PBEsol+DMFT run on FeCu4S4 [I-42m, no. 121], at p = 1.5 GPa finished: calculated bandgap energy = 0.0 eV
TASK run on Cs2PbZnF6 [Fm-3m, no. 225] finished: calculated bandgap energy = 6.1 eV
DFT (PBEsol) run on MgCuPd2 [P4/mmm, no. 123], same cell size and shape as MgPtPd2 (remark: without LO-TO splitting) finished: highest phonon wavenumber at q = 0 (without LO–TO splitting) = 259 1/cm
DFT (PBEsol) run on TiTe [P-6m2] finished: stiffness matrix element C13 = 77.37 GPa, stiffness matrix element C33 = 217.1 GPa, stiffness matrix element C44 = 107.4 GPa, Voigt-Reuss-Hill Poisson ratio ν_VRH = 0.227, longitudinal acoustic velocity (polycrystalline average) = 5.167 km/s, shear sound speed (polycrystalline) = 3.072 km/s
PET-OMat-S (machine-learned potential) run on BaNiCu2 [R3m, no. 160] (remark: without LO-TO splitting) finished: highest phonon wavenumber at q = 0 (without LO–TO splitting) = 231 1/cm
DD-r²SCANH run on Ba4SbTe2Cl [I4/mmm] finished: calculated bandgap energy = 1.7 eV
MACE-MPA-0+D3(BJ) (machine-learned potential) run on Hf2PtS4Se2 [P3m1, no. 156] finished: stiffness matrix element C44 = 12.51 GPa, Voigt-Reuss-Hill Poisson ratio ν_VRH = 0.233
HSE06 hybrid DFT run on SnSSe [I212121, no. 24] finished: mean atomic volume = 32 A^3/atom
WC run on MoPb2 [I4/mcm] (remark: doubtful: it includes the strain energy of another functional's geometry) finished: ΔH_f = 0.3 eV per atom
r2SCAN meta-GGA run on BaSr2Mg [P4mm, no. 99] finished: basal-plane ρλ = 27.89 10⁻¹⁶ Ω m², product of resistivity and electron mean free path along the c direction = 29.04 10⁻¹⁶ Ω m²
PET-MAD-S 1.6 (machine-learned potential) run on Ta3Nb3As3Sb2P [C2] finished: mean atomic volume = 18 A^3/atom
PET-MAD-S 1.6 (machine-learned potential) run on Tl3AsSe3 (thallium arsenic selenide) [R3m, no. 160] (remark: without LO-TO splitting) finished: highest phonon wavenumber at q = 0 (without LO–TO splitting) = 237 1/cm
RS-DDH run on ordered In0.5Ga0.5Se [P3m1, no. 156], strained +4.5% in shear between [11-20] and [0001] finished: calculated min. direct gap = 1.391 eV
SevenNet-l3i5 (machine-learned potential) run on TiMo3CN3 [P3m1, no. 156] finished: G_Hill = 107.9 GPa, isotropic Young's modulus in the Voigt–Reuss–Hill (VRH) scheme = 289.1 GPa, stiffness matrix element C11 = 452.4 GPa, stiffness matrix element C12 = 241.5 GPa, stiffness matrix element C13 = 170.7 GPa, stiffness matrix element C33 = 660.6 GPa
EAM (force field) run on PtCuAl [Imm2, no. 44] (remark: doubtful: it relaxed to a cell whose proportions differ from the given one's by over 8%) finished: bulk elastic modulus = 159 GPa
r2SCAN meta-GGA run on Ru2IrNi [Pmm2, no. 25] finished: DOS within ~0.2 eV of E_F = 1.124 states/eV per atom, mean carrier speed at the Fermi energy = 3.646 10⁵ m/s, intraband plasma frequency ω_p (isotropic average) = 6.354 eV, orientationally averaged ρλ figure of merit = 5.702 10⁻¹⁶ Ω m²
optB86b-vdW run on Ge2Si3C2 [R3m], at 4 GPa finished: DOS within ~0.4 eV of E_F = 0.155 states/eV per atom
r2SCAN meta-GGA run on Ba2SrCl6 [P-62m, no. 189], strained +4.5% in shear between [1-100] and [0001] finished: frequency of the lowest Γ-point optical mode (negative values denote imaginary frequencies) = 54.11 1/cm, ⟨ε_∞⟩ = 3.100, polarization-averaged long-wavelength refractive index = 1.761
r2SCAN meta-GGA run on TiNbGaC [P-3m1] finished: electrical resistivity at 300 K = 32 uOhm cm
r2SCAN meta-GGA run on Cr2Ru [Fd-3m, no. 227] finished: unit-cell edge length a = 6.617 Å, mass per unit volume = 9.405 g/cm^3, average nearest-neighbor distance = 2.474 Å, mean separation ⟨d⟩ between chromium and its 6 closest neighbors = 2.339 Å
DFT (PBEsol) run on Cu2TlAlOSe3 [P1, no. 1] finished: calculated bandgap energy = 0.0 eV
r²SCAN+SOC run on BaPAs [P21/m] finished: mean atomic volume = 28 A^3/atom
DFT (PBEsol) run on Ni2Zn2Ge [P-3m1, no. 164] finished: DOS within ~0.2 eV of E_F = 0.433 states/eV per atom, G_Hill = 59.44 GPa, isotropic Young's modulus in the Voigt–Reuss–Hill (VRH) scheme = 156.3 GPa, stiffness matrix element C11 = 228.9 GPa, stiffness matrix element C12 = 118.0 GPa, stiffness matrix element C13 = 83.17 GPa
r2SCAN meta-GGA run on RhPt2Al4 [R-3m, no. 166] finished: mass per unit volume = 9.452 g/cm^3, average nearest-neighbor distance = 2.538 Å, unit-cell edge length a = 4.218 Å, length of lattice vector c = 20.56 Å, average nearest-neighbor distance at the 11-coordinate Pt site = 2.685 Å